{"formula": "monatomic oxygen adsorbed on the (0001) facet of Ru after adsorption of ethyl-Cp groups to an areal density of 1.3 nm⁻²", "case": "in-plane cell area 1.59 nm²", "xc": "RPBE//rev-vdW-DF2", "remark": "the same calculation in rev-vdW-DF2 missed its lab check on clean surfaces", "formation energy (against H2O(g) and H2(g)) [eV]": -0.20}